- w-AlN, H-B pair (H_i–B_Al), charge 0, spin 1/2, about Cs symmetry, nucleus: Al with 4 N at 1.87 to 1.90 Å, 4.78 Å from the atom with the most spin, mean of 2 alike: PBEsol on HSE06 geometries (remark: this charge is never the stable one; the isotropic part lacks core polarization) ²⁷Al isotropic hyperfine coupling constant 16.8 MHz, axial part b of the aluminum-27 hyperfine interaction (A∥ = A_iso + 2b) 0.74 MHz
- theta-Al2O3, substitutional Mg on the Al site (MgAl), charge 0, spin 1/2, on the Al site with 6 O at a mean 1.93 Å, about C1 symmetry, nucleus: Al with 4 O at 1.73 to 1.83 Å, 1.83 Å from the atom with the most spin: hybrid DFT (HSE06) (remark: HSE06, which gave the structure, may spread the hole too far; the isotropic part lacks core polarization) ²⁷Al isotropic hyperfine coupling constant -22.3 MHz, axial part b of the aluminum-27 hyperfine interaction (A∥ = A_iso + 2b) 1.27 MHz